First-principles data

PET-MAD-S 1.6 (machine-learned potential) predicts that tetragonal RuIrZnSn [P4mm] has a C44 of 90.98 GPa, a Voigt-Reuss-Hill Poisson ratio ν_VRH of 0.301, an isotropic aggregate VP of 4.828 km/s, a polycrystalline transverse sound velocity of 2.575 km/s and a ΘD (elastic) of 347.5 K.